[r2SCAN (our DFT code, on a learned potential's structure, coarse mesh)] second configuration of the Σ9(114) grain boundary in tungsten with chlorine substituted at the large-volume site: energy of segregation per defect = -2.37 eV
[CCSD(T) at the basis limit] oxidative addition of the H3Si–SiH3 bond to CCl(NH2): insertion TS energy relative to isolated reactants = 40.31 kJ mol⁻¹, Δ_rE = -199.98 kJ mol⁻¹, singlet-triplet energy difference of the attacking reactant = 182.76 kJ mol⁻¹
[HSE06 (VASP, on relaxed structures, arrangements: 3)] Pb diffusion hop via O-Ge-O, with Ge on the Si⁴⁺ site, in SiO2/Si(111) interface model A (around site 1, ∠Si-O-Si = 117° and 117°): defect formation energy relative to the atom in c-Si = 0.7 eV
[r2SCAN (VASP, relaxed, k points: 4)] C substituting for Si in atomic plane 2 of the interface between amorphous Ti0.50(Si,Ge)0.50 and Si0.5Ge0.5 (site 1, coordinated by 2 Ge and 2 Si, sample 17): segregation energy relative to the bulk = -0.29 eV, electron injection barrier shift = 0.104 eV, volume change on adding the dopant = -20.4 Å^3
[HSE06 + spin-orbit coupling] B for Si in plane 2 (site 1, with 4 Si as neighbours) at a contact of amorphous Ti0.50Si0.50 on Si, sample 23: segregation energy relative to the bulk = -0.88 eV, electron injection barrier shift = 0.230 eV
[a tunnelling model on HSE06 + spin-orbit coupling] P substituting for Si in atomic layer 1 (site 3, coordinated by 2 Ti, 1 Ge and 2 Si) in sample 1 of an amorphous Ti0.62(Si,Ge)0.38 contact on Si0.5Ge0.5: base-10 logarithm of the contact resistivity in Ω·cm² = -8.97
[HSE06] Sb migration along the O–Si⁴⁺–O path in a-SiO2 containing an oxygen vacancy (around site 105, Si–O–Si angles 144° and 167°): defect formation energy relative to the atom in c-Si = 3.44 eV, reaction energy of the hop = -0.630 eV
[HSE06 (VASP, on a learned potential's structure, mesh: 2)] Si diffusion at the SiO2/Si(001) interface via the O–Si⁴⁺–O path (model A, hop around site 17, ∠Si–O–Si = 142° and 165°): E_mig = 0.31 eV
[r2SCAN (our DFT code, on a learned potential's structure)] Cu Σ9(114) GB with interstitial S (site 1) and substitutional C (large-volume site): specific resistance AR = 0.798 fΩ m²
[HSE06 (VASP, unrelaxed)] Al impurity with 2 titanium and 6 silicon neighbours in a cavity of the amorphous Ti0.50Si0.50 overlayer contacting the Si substrate (site 1 of wide sample 3): segregation energy relative to the bulk = 0.39 eV, electron injection barrier shift = 0.029 eV
[LDA (VASP, on a learned potential's structure, mesh ang: 32)] a Σ3 twist (110) grain boundary in Mo with S for its roomy atom and S for its tight atom: energy of segregation per defect = -1.00 eV, specific grain-boundary energy = -0.91 J/m²
[r²SCAN] P for Si in the film (site 24, with 6 Ti and 3 Si as neighbours) at a contact of amorphous Ti0.50Si0.50 on Si, wide sample 7: volume change on adding the dopant = 1.04 Å^3, energy remaining after the dopant is removed = 0.0022 eV, unrecovered volume change after removing the dopant (magnitude) = 0.32 Å^3